DFT results

r2SCAN with independent particles and G0W0's gap, where absorption reaches 1 per μm gives Y2CaGeCl4 (space group P-3m1) (gap: G0W0, wavelength: 1064, thickness: 500) (remark: by direct transitions alone, 0.46 eV above the indirect gap) a photon energy at which absorption reaches 1 per μm of 1.39 eV. DFT-r2SCAN gives LaNi (space group Cmcm) a net magnetic moment of 0.00 μB/atom. LDA, of the electrons alone gives Li3BN2 (space group C2/m) a refractive index of 1.995 and a birefringence of 0.343. r2SCAN+rVV10 gives cesium lead bismuth sulfide (CsPb2BiS4) (space group R-3m) (NM calculation) a volume of 28.6 Å³/atom. r2SCAN+rVV10 gives LiSr4B3N6 (space group Im-3m) a density-of-states mass of the electrons of 0.39 mₑ, an electron mass in the lightest direction of 0.40 mₑ, an electron mass in the heaviest direction of 0.40 mₑ, an electrons' distance to the next band at their edge of 0.93 eV, a density-of-states mass of the holes of 1.76 mₑ and a hole mass in the lightest direction of 0.89 mₑ. r2SCAN+rVV10 gives sodium lead chloride (Na3Pb2Cl7) (space group C2/m) (remark: without LO-TO splitting) a highest zone-center phonon frequency of 241 cm-1. r2SCAN+rVV10 gives lead indium tin telluride (PbInSnTe3) (space group P3m1) a net magnetic moment of 0.00 μB/atom. DFT-r2SCAN gives sodium magnesium fluoride (Na2MgF4) (space group Pbam) an electronic permittivity of 1.86. DFT-r2SCAN predicts that LuSBr (space group Pmmn) has an electronic permittivity of 4.32. GW (G0W0 from r2SCAN) gives KAs4O6Cl (space group P6/mmm) (start: r²SCAN) a theoretical band gap of 5.71 eV. DFT-r2SCAN predicts that the Hg-Cd compound HgCd (space group P4/mmm) has a volume of 23.1 Å³/atom. DFT-PBE predicts that the Li-Pd-Cu compound LiPdCu (space group Cmmm) has a volume of 13.2 Å³/atom. r2SCAN+rVV10 gives barium strontium tantalum oxide (Ba3SrTa2O9) (space group P-3m1) a density of 7.26 g/cm³, an energy above competing phases of -33 meV/atom and a cohesive energy of 6.73 eV/atom. DFT-HSE06 predicts that PbCsSF (space group Pmn2_1) has a theoretical least direct gap of 2.30 eV. vdW-DF-cx predicts that AgAuBr2 (space group Ibam) has a net magnetic moment of 0.00 μB/atom. DFT-PBEsol gives Heusler InPd2Y (compare: structure) a volume in PBEsol of 18.73 Å³ per atom and a formation energy in PBEsol of -0.836 eV per atom. AMSET in r2SCAN with spin-orbit coupling predicts that Pb2ScSbO6 (space group R3) (temperature: 300, carriers: holes, doping: 19) has a Seebeck coefficient with 10¹⁹ holes per cm³ at 300 K by AMSET of 362 μV/K. DFT-r2SCAN predicts that the Sr-Ca-Pd compound Sr2Ca2Pd (space group P4/mmm) has a volume of 40.4 Å³/atom. r2SCAN+rVV10 predicts that Ga2AsS2 (space group P-3m1) has a volume of 22.5 Å³/atom. DFT-r2SCAN gives Y2CoRuGa (space group Imm2) a theoretical band gap of 0.00 eV. DFT-PBEsol predicts that lithium yttrium copper phosphide (LiYCu2P2) (space group P-3m1) has a product of λ and the phonons' mean square energy of 87 meV² and a logarithmic mean energy of the phonons that couple of 19.5 meV. r2SCAN+rVV10 gives ZnOHBr (space group P2_12_12_1) a bulk modulus of 17 GPa. DD-r2SCANH predicts that dolomite CaMg(CO3)2 (space group R-3) has a theoretical band gap of 9.78 eV. DFT-PBE gives the Nb-V compound Nb6V7 (space group R-3m) a volume of 15.9 Å³/atom.